First-principles data

We ran PBEsol on a sheet of SnTiS₂Se₂ (remark: doubtful) and found that its vacuum work function is 5.75 eV. We ran PBE on a sheet of MoReS₄ and found that its vacuum work function is 4.46 eV.